Computed values

An In atom (neighbours O at 2.11, 2.19, 2.20, 2.22 and 2.40 Å; nearest metal In at 3.06 Å; 2.1 Å from the defect) with the most spin in its sphere at an O vacancy (charge +1; the missing O was bonded to 3 In and 1 Ga; nearest metals In at 2.1 Å, In at 2.1 Å, Ga at 2.4 Å, In at 2.6 Å and In at 3.6 Å) in amorphous In-Ga mixed oxide with a molar In-to-Ga ratio of 3:1 was studied in r2SCAN (remark: a learned potential made the glass; it may ionize in a larger cell; this form is never the stable one in HSE06), where its l = 0 component of the spin population in the atom's PAW augmentation sphere equals 0.075 electrons, its spin-up minus spin-down p occupancy of the atom's PAW sphere equals 0.050 electrons and its on-site d spin population (PAW sphere) equals 0.008 electrons.